First-principles data

Crystal, System, Functional, Longest Ni-C bond length within the adsorbate [Å], Longest C-C bond length within the adsorbate [Å]
Ni(CH2CHCH2)2 on Al/Ni-terminated NiAl(110) with 6.4 preadsorbed CH3 per nm², 0.94 nm² cell, rev-vdW-DF2, 2.02, 1.42